Simulation summary

## Li2CaSn (space group Fm-3m)
r2SCAN results
ΔEf: -0.58 eV/atom

## Sn₁₃Ru₄Ba₃ (space group Pm3̄n, No. 223)
r2SCAN results
ΔEf: -0.30 eV/atom

## Co₂SmP₂ (space group Pnma, No. 62)
r2SCAN results
ΔEf: -0.98 eV/atom

## CuNi₂H₃ (space group I4/mmm, No. 139)
r2SCAN results
ΔEf: 0.05 eV/atom

## Zn₃₁Hf₃Sc₁₄ (space group P3m1, No. 156)
r2SCAN results
ΔEf: -0.35 eV/atom

## In₃PtRh₂ (space group Immm, No. 71)
r2SCAN results
ΔEf: -0.50 eV/atom

## KYZrO4 (space group P-421m)
r2SCAN results
ΔEf: -3.34 eV/atom

## In₃Sc₈Ca₃S₁₆ (space group R3̄m, No. 166)
r2SCAN+rVV10 results
ΔEf: -1.98 eV/atom